Calculated properties

## H3PO4-assisted hydrolysis of the Ge-H bond in GeH(SiH3)2-H, a SiGe cluster model, in water, direct mechanism with no adduct intermediate, 3 additional explicit waters, etchant concentration 1 mol/L
LC-ωPBE-D3(BJ)/SMD//B3LYP-D4 results
remark: this method missed its lab check; ωB97M-V's barriers for Ge and SiGe are far above those from measured etch rates
Gibbs energy of activation at 25 °C taken as the largest increase from the reactants or any preceding minimum: 151.8 kJ/mol
log10 of the Eyring rate constant per bond (s⁻¹) at 25 °C and 1 M etchant: -13.8

## trigonal tellurium, gold at an interstitial site
r2SCAN+rVV10 results
dNN(Au–Te) at q = +1: 2.59 Å

## COOH on Ru(10-15) at an initial Cp coverage of 1.8 nm⁻², supercell area of 1.69 nm²
rev-vdW-DF2 results
remark: this method missed its lab check on clean surfaces
formation energy w.r.t. H2O(g) + CH4(g) + H2(g): 0.60 eV

## SiH2Cl2* → SiHCl2* + H* step on Si-terminated t-WSi2(112) at a CH3 precoverage of 4.8 nm⁻², supercell area of 1.24 nm²
RPBE//rev-vdW-DF2 results
remark: the surface itself rearranges; the saddle is mainly another motion than the bond's breaking; the reactant is unbound in this method, so this means little
activation energy from the adsorbed reactant: 1.82 eV

## the reaction CH3CH(CH2)CH3* → CH3C(CH2)CH3* + H* on Al-terminated Al3Ta(110) precovered with 17.2 Al per nm², 1.4 nm² cell
harmonic transition-state theory on RPBE//rev-vdW-DF2 results
log10 of the backward rate constant in site⁻¹ s⁻¹ at 300 °C and unit coverages: 10.2

## gaseous GeHF2, name: difluorogermyl radical
binary-encounter-Bethe (BEB) theory on G0W0 levels//ωB97X-D3(BJ) results
remark: not checked against measurements
electron energy at the ionization cross section maximum: 94 eV

## gallium(III) arsenide, fluorine substitutional on arsenic
DD-RSH-CAM results
remark: spin-orbit coupling matters here, and is left out; a charge may not be stable
(0/1-) CTL above the VBM: 1.57 eV
(0/1-) CTL below the CBM: 0.00 eV

## reactant complex of the gas-phase reaction Mo(MeCp)(CO)(NO) + Si(OH)(CH3)(OSiH3)2 → MoH(OSi(CH3)(OSiH3)2)(MeCp)(CO)(NO), singlet; second reactant: a molecular model of a silanol beside a methyl; surface modeled: a low-k organosilicate
ωB97X-D3(BJ) results
H–O separation for the bond that undergoes scission in the reaction: 0.97 Å
Mayer bond order of the reaction's scissile H–O bond: 0.92
Mo-H bond distance (bond that forms during the reaction): 3.89 Å
Mayer bond order of the new Mo–H bond made by the reaction: 0.00
Mo-O bond distance (bond that forms during the reaction): 4.17 Å
Mayer bond order of the new Mo–O bond made by the reaction: 0.00

## gaseous SeCl3, name: selenium trichloride
binary-encounter-Bethe (BEB) theory on G0W0 levels//ωB97X-D3(BJ) results
remark: not checked against measurements
ionization rate constant Kiz for Maxwellian electrons at Te = 2 eV: 3.4e-16 m³/s
ionization rate constant Kiz for Maxwellian electrons at Te = 3 eV: 3.1e-15 m³/s
ionization rate constant Kiz for Maxwellian electrons at Te = 5 eV: 2.1e-14 m³/s
ionization rate constant Kiz for Maxwellian electrons at Te = 10 eV: 1.1e-13 m³/s

## amorphous In-Zn oxide (In:Zn = 1:1), O atom (bonded to 2 In and 1 Zn; 3.18 Å from the defect) at interstitial H (charge +1; as a hydroxyl; nearest metals In at 2.6 Å, Zn at 2.6 Å, In at 2.6 Å, In at 2.7 Å and In at 3.2 Å)
LAK on r2SCAN geometries results
remark: such values missed their lab check; a learned potential made the glass
C_Q (e²qQ/h) of ¹⁷O: 4.75 MHz

## baddeleyite-type hafnium dioxide, scandium substitutional on hafnium, charge +1, spin 1, about C1 symmetry, nucleus: Hf with 7 O at 2.04 to 2.24 Å, 2.16 Å from the atom with the most spin
HSE06 results
remark: a lower, rearranged state exists; the isotropic part lacks core polarization
smallest-magnitude principal value of the ¹⁷⁷Hf hyperfine tensor: -8.35 MHz
¹⁷⁷Hf A-tensor eigenvalue of intermediate magnitude: -8.59 MHz
principal component of A(¹⁷⁷Hf) with the largest absolute value: -9.69 MHz

## a-InGaZnO (In:Ga:Zn = 5:1:3), O atom (bonded to 2 In and 1 Zn; to 2 In and 2 Zn without the defect; 2.92 Å from the defect) at an O vacancy (charge 0; the missing O was bonded to 1 In, 1 Ga and 1 Zn; nearest metals Ga at 1.4 Å, Zn at 1.6 Å, In at 2.1 Å, Zn at 3.3 Å and Zn at 3.4 Å)
r2SCAN results
remark: such values missed their lab check; a learned potential made the glass
C_Q (e²qQ/h) of ¹⁷O: 4.78 MHz
quadrupole asymmetry parameter η: 0.59

## the intermediate in the aqueous cleavage of the Si-O bond of Si-OH at a corner of the cube Si8O12, whose other corners bear H (a cluster model of SiO2) by F⁻, 3 further explicit waters, etchant at 1 mol/L, associative path; at this point: adduct
B3LYP-D4/C-PCM results
distance between the central Si and the leaving O: 1.685 Å
new Si–F bond length: 1.754 Å
bond angle between the newly attached and departing groups: 88 deg

## pristine (0001) facet of β-phase Si3N4, F atom (bonded to C; F-C 1.39 Å; one of 3 alike) of intact adsorbed hexafluorobutadiene, surface concentration Γ = 0.67 nm⁻²
PBEsol ΔSCF on r2SCAN+rVV10 geometries results
remark: its lab check passed, but had no case like this; the surface is metastable, as it has a lower form; at best metastable, as a reacted form is lower
F 1s BE (vs. E_vac of the adsorbate-free surface, one-point calibration to experiment): 692.15 eV

## amorphous In-Ga oxide (In:Ga = 1:5), In atom (with a share of the trapped electrons; neighbours O at 2.09, 2.20 and 2.21 Å; nearest metal In at 2.80 Å; 2.71 Å from the defect) at interstitial H (charge -1; as a hydroxyl; nearest metals Ga at 2.3 Å, Ga at 2.6 Å, In at 2.7 Å, Ga at 2.8 Å and Ga at 3.1 Å)
LAK on r2SCAN geometries results
remark: such values missed their lab check, which had only other elements; a learned potential made the glass; metals trap two of the electrons, and in HSE06 such forms are almost never as stable as charge +1
C_Q(¹¹⁵In): -318 MHz
quadrupole asymmetry parameter η: 0.28

## gas-phase reaction between V(N(CH3)2)4 and Si2H6 that forms VH(N(CH3)2)3 and CH3N(CH3)SiH2SiH3
ωB97X-D3(BJ) results
entropy of activation at 298 K and 1 bar (doublet pathway, from separated reactants): -195.9 J/(mol K)
zero-point vibrational energy contribution to the enthalpy of activation from separated reactants along the doublet path: 13.9 kJ/mol